DFT results

Task: estimate the r2SCAN+D4 result for a sheet of BaBi2O4 (C2/m) (2 layers).
Answer: IP 4.84 eV